{"formula": "Mo2VS4Te2", "sg": "No. 156", "xc": "r2SCAN+D3(BJ)", "electronic density of states near the Fermi level (within about 0.2 eV) [states/eV per atom]": 0.196, "spin polarisation in the vicinity of the Fermi level [%]": 4.14, "max. atomic spin moment ms [μ_B]": 1.176}
{"formula": "ZrTeS2", "sg": "Pm", "case": "+2% biaxial strain in the (001) plane", "xc": "rev-vdW-DF2", "electronic density of states near the Fermi level (within about 0.2 eV) [states/eV per atom]": 0.180, "energy relative to the unstrained structure [meV per atom]": 6.201, "average in-plane stress (σxx + σyy)/2 (tensile > 0) [GPa]": 1.812}
{"formula": "Rh2YB2C", "sg": "No. 139", "case": "at 20 GPa", "xc": "DFT (PBEsol)", "electronic density of states near the Fermi level (within about 0.2 eV) [states/eV per atom]": 0.316}
{"formula": "Ir5V", "sg": "No. 65", "xc": "r2SCAN meta-GGA", "electronic density of states near the Fermi level (within about 0.2 eV) [states/eV per atom]": 0.611}